Simulation summary

When Li4TiF7 in Imm2 is calculated with r²SCAN+U, the NN Li–F separation is 1.79 Å and the NN Ti–F separation is 1.99 Å.